Calculated properties

Pb1 Sn5 Te6 in C2/m, no. 12; r2SCAN meta-GGA; E$_{f}$ -0.30 eV/atom
BaGe7As10P2 in P-1; r2SCAN meta-GGA; E$_{f}$ -0.21 eV/atom
MgNi5Te6 in P-31m; DFT-LDA (remark: doubtful: it includes the strain energy of another functional's geometry); E$_{f}$ -0.24 eV/atom
As1 Mg1 Sb1 Si1 in I2$_{1}$2$_{1}$2$_{1}$, no. 24; mBEEF; E$_{f}$ -0.23 eV/atom
Mg1 Ni6 Sc5 in Immm, no. 71; PET-OMat-S (machine-learned potential); E$_{f}$ -0.45 eV/atom
Ga2 In3 P5 in Imm2, no. 44; r2SCAN meta-GGA; E$_{f}$ -0.42 eV/atom
Hf3CSb in Cmcm; MS0 (remark: doubtful: it includes the strain energy of another functional's geometry); E$_{f}$ -0.74 eV/atom
Cd2 O1 S1 in Pmmn, no. 59; HSE06 hybrid DFT; E$_{f}$ -0.78 eV/atom
Bi1 O3 Sc1 in P2$_{1}$/c, no. 14; MACE-MPA-0 (machine-learned potential); E$_{f}$ -2.49 eV/atom
SnHfGe2O7 in C2; HSE06 hybrid DFT; E$_{f}$ -2.09 eV/atom
Cu1 Hf4 Rh1 in P4/mmm, no. 123; r2SCAN meta-GGA; E$_{f}$ -0.39 eV/atom
O8 Sn1 Ti1 Zr2 in Pmma, no. 51; DFT (PBEsol); E$_{f}$ -2.91 eV/atom
Mo4 Ta1 W2 in Cm, no. 8; PET-OMAD-S (machine-learned potential); E$_{f}$ -0.06 eV/atom
Bi1 Br1 Sr4 Te2 in I4/mmm, no. 139; r2SCAN meta-GGA; E$_{f}$ -1.86 eV/atom
Mg2BrI3 in Pm; DFT-LDA (remark: doubtful: it includes the strain energy of another functional's geometry); E$_{f}$ -1.50 eV/atom
3R-CuGaO$_{2}$; DFT-LDA (remark: doubtful: it includes the strain energy of another functional's geometry); E$_{f}$ -1.53 eV/atom
Sc8 Te1 in P-62m, no. 189; r²SCAN+SOC (remark: doubtful: it includes the strain energy of another functional's geometry); E$_{f}$ -0.33 eV/atom
Ag3 La4 Sn1 in I4/mmm, no. 139; HSE06 hybrid DFT (remark: doubtful: it includes the strain energy of another functional's geometry); E$_{f}$ -0.44 eV/atom
As2 O7 Zn2 in P-1, no. 2; DFT (PBEsol); E$_{f}$ -1.36 eV/atom
Ca2 Pd2 Sr1 in P4/mbm, no. 127; TM (remark: doubtful: it includes the strain energy of another functional's geometry); E$_{f}$ -0.39 eV/atom
Ag1 Pd2 Sn4 in R-3m, no. 166; MACE-MPA-0 (machine-learned potential); E$_{f}$ -0.32 eV/atom
AgBO2 in C2/c; r²SCAN+rVV10 (remark: doubtful: it includes the strain energy of another functional's geometry); E$_{f}$ -1.64 eV/atom
Al2 Co1 Ni2 in I4/mmm, no. 139; r²SCAN+rVV10; E$_{f}$ -0.47 eV/atom
HgIn4P4S in R3m; DFT (PBEsol); E$_{f}$ -0.22 eV/atom
Ba1 Ga1 Zn1 in P6$_{3}$/mmc, no. 194; TM (remark: doubtful: it includes the strain energy of another functional's geometry); E$_{f}$ -0.24 eV/atom
As4 Ba3 Ir3 Ni1 Ru2 Sb2 in P1, no. 1; r2SCAN meta-GGA; E$_{f}$ -0.69 eV/atom
BaCaPt2Ga2 in P-3m1; vdW-DF (remark: doubtful: it includes the strain energy of another functional's geometry); E$_{f}$ -0.91 eV/atom
Cu1 Hf1 N1 S1 in R-3m, no. 166; r²SCAN+D3(BJ)-ATM; E$_{f}$ -1.33 eV/atom
Sr2Pd3P3 in Immm; AM05 (remark: doubtful: it includes the strain energy of another functional's geometry); E$_{f}$ -0.94 eV/atom
Cd1 Hg1 Se1 Te1 in Cm, no. 8; DFT-LDA (remark: doubtful: it includes the strain energy of another functional's geometry); E$_{f}$ -0.25 eV/atom
Hf4CuZn3 in P4/mmm; BEEF-vdW (remark: doubtful: it includes the strain energy of another functional's geometry); E$_{f}$ -0.14 eV/atom
As5 Bi1 Y6 in C2/m, no. 12; HSE06 hybrid DFT (remark: doubtful: it includes the strain energy of another functional's geometry); E$_{f}$ -1.68 eV/atom